First-principles data

monoclinic SrP2O6 [P2_1, No. 4] | r2SCAN meta-GGA | ΔHf: -2.72 eV per atom; vs lab value: SrP2O6 (phase not stated): formation enthalpy -587.5 kcal/mol, or -2.831 eV/atom (derived from vapour pressure data, Knudsen effusion)
trigonal ReTlKF6 [P-31c, No. 163] | r2SCAN meta-GGA | ΔHf: -2.47 eV per atom